DFT results

Crystal & System & Method & Remark & out-of-plane electric field in the film (negative when opposite to the polarization) [MV/cm] \\
\hline
shorted FeCAP made of (001)-oriented Pca21 Hf0.5Zr0.5O2 and W(110) electrodes & 8 cation planes thick, ordered alloy, bcc W strained to fit the film, abrupt single-domain model, polarization counted from cubic fluorite, with 1 O removed for each outermost cation at its top interface, polarized away from the top interface & LDA on r2SCAN+rVV10 geometries & not checked against measurements & 3.3 \\